First-principles data

Task: estimate the PET-OMAD-S (machine-learned potential) result for In2Al2PAs3 [R3m].
Answer: formation enthalpy -0.31 eV atom⁻¹